bare W(110), I atom (bonded to Hf, and to 3 W of the surface; one of 2 alike) of intact adsorbed HfI4, coverage 0.88 per nm² by r2SCAN ΔSCF on r2SCAN+rVV10 geometries (remark: its lab check passed, but had no case like this; partly dissociated, with a bond stretched by over 18%) → iodine 3d5/2 electron binding energy below the Fermi level after calibration against a single experimental peak 620.49 eV
CuCl(110), reaction Cu* + Cl* + CNCH3(g) → Cu vacancy + CuCl(CNCH3)(g) at a top Cu atom (originally bonded to 3 Cl), 1.60 nm² cell by RPBE//r2SCAN+rVV10 (remark: not checked against measurements; the whole slab distorted, so it may not be the real surface) → ΔE_overall per atom removed -0.65 eV
near-interface H_i at the GaN(0001)/pseudomorphic Al0.25Ga0.75N interface, 5.3 Å into the GaN from interface 1, the Ga face, (0001), of GaN against Al0.25Ga0.75N, bonded to 1 N at charge +1, bonded to 3 Ga at charge -1 by DFT-HSE06 (remark: one site in one model) → total spin magnetisation in charge state -1 0.00 μB, nearest-neighbor distance of the H atom, to Ga, charge state -1 1.832 Å, IAO-based partial atomic charge on H at total charge -1 -0.25 e
As on Ga's site near the interface of Al2O3 on As-terminated In0.5Ga0.5As(001), 8.3 Å into the In0.5Ga0.5As from interface 1, the upper As-terminated (001) face of In0.5Ga0.5As against Al2O3 by DFT-HSE06 (remark: one site in one model; this method missed its lab check) → (+2/+1) charge transition level above the VBM of In0.5Ga0.5As 0.21 eV, (+1/0) charge transition level above the VBM of In0.5Ga0.5As 0.44 eV
non-crystalline InGaZnO4, In atom (neighbours O at 2.11, 2.15, 2.17, 2.22, 2.27 and 2.29 Å; nearest metal In at 3.06 Å), defect-free, quenched sample 8 by r2SCAN ΔSCF (remark: not checked against measurements; a learned potential made the glass) → In 3d XPS binding energy shift vs. the mean over In atoms in the defect-free film -0.12 eV
adsorbate-free Mo(110), F atom (bonded to N; one of 3 alike) of intact adsorbed NF3, coverage 0.89 per nm² by PBEsol ΔSCF on r2SCAN+rVV10 geometries (remark: not checked against measurements; at best metastable, as a reacted form is lower) → chemical shift of the fluorine 1s binding energy relative to fluorine bonded to nitrogen in NF3 vapour, corrected by adding the work function of the adsorbate-free surface -4.04 eV
amorphous InGaZnO_x (In/Ga/Zn molar ratio 2/1/3), In atom (neighbours O at 2.09, 2.20, 2.24, 2.27 and 2.31 Å; nearest metal Zn at 2.96 Å; 1.83 Å from the defect) at an O vacancy holding one H (charge 0; as H on metal; the missing O was bonded to 2 In, 1 Ga and 1 Zn; nearest metals In at 1.7 Å, In at 1.8 Å, Ga at 2.5 Å, Zn at 2.6 Å and Zn at 3.2 Å) by LAK on r2SCAN geometries (remark: not checked against measurements; a learned potential made the glass; the isotropic part lacks core polarization; this form is never the stable one in HSE06) → ¹¹⁵In hyperfine tensor average (A_xx + A_yy + A_zz)/3 1386 MHz, smallest-magnitude eigenvalue of the In-115 hyperfine matrix 1317 MHz, second-strongest principal hyperfine coupling to the indium-115 nucleus 1321 MHz, ¹¹⁵In hyperfine coupling tensor principal component (largest in magnitude) 1519 MHz
Si-O bond breaking by F⁻(aq) in SiO2 modeled as a Si(OH)F2-OSiH3 cluster, 2 further explicit waters, etchant at 1 mol/L, associative path by ωB97M-V/SMD//B3LYP-D4 (remark: this method missed its lab check) → electronic energy of the product complex relative to the isolated reactants -89.8 kJ/mol
amorphous Al2O3 with 7.2 OH/nm², reaction O-H* + MoOCl4 → O-MoOCl3* + HCl, 1.11 nm² cell by optB88-vdW//r2SCAN+rVV10 (remark: r2SCAN+rVV10 missed its lab check on barriers; includes a surface proton's move; one patch of a glass that a learned potential made; other bonds change too; the slab has a lower form) → ΔE‡ (from the adsorbed state) 0.35 eV
the gas-phase dissociation Ir(O)H2 → Ir(O)H + H by r2SCAN-D4//ωB97X-D3(BJ) (remark: not checked against measurements) → bond strength (BDE, 0 K) 2.93 eV
Zn grown pseudomorphically on monolayer WSe2 by r2SCAN+rVV10 (remark: this method missed its lab check on wetting) → energy cost per film atom of growing monolayer 1 from strain-free bulk metal (negative when wetting is favoured) 1.08 eV, ΔE per atom for adding monolayer 2 from unstrained bulk metal 0.40 eV, ΔE per atom for adding monolayer 3 from unstrained bulk metal 0.26 eV, change in surface free energy from the first ML at 0 K, with the metal chemical potential set to the bulk metal 1.83 J m-2, adsorption energy per atom of the first monolayer, free-atom reference (positive = exothermic) 0.61 eV
transition state 2 for aqueous-phase rupture of the Si–Sn bond by F⁻ in a Si(OH)3-SnH3 cluster representing SiGeSn, 3 further explicit waters, etchant at 1 mol/L, associative path; at this point: Si-Sn breaks by ωB97M-V/SMD//B3LYP-D4 → WBI of the Si–Sn bond to the leaving group 0.41, charge of the central Si in Knizia's intrinsic atomic orbital scheme 1.82 e, leaving-tin IAO charge -0.04 e